Within RPBE on rescaled rev-vdW-DF2 geometries, nitrogen replacing one molybdenum atom 2.3 Å below the tetragonal MoSi<sub>2</sub>(110) surface terminated by molybdenum and silicon (N moves off-site on relaxation) (remark: the same calculation in rev-vdW-DF2 missed its lab check on pure metals; metastable, as the impurity lies over 1 eV lower away from the site) is found to have an energy change on replacing one molybdenum atom with nitrogen drawn from gaseous NH<sub>3</sub> less 3/2 H<sub>2</sub>, the removed atom going to solid molybdenum of 5.32 eV and a solute segregation energy (zero at the corresponding site 4.6 Å deep, negative where this site is more stable) of -0.09 eV.